Crystal, Space group, Theory, Cell volume per atom [Å^3/atom]
Hf12PbGe5C6, P-62m, r²SCAN, 16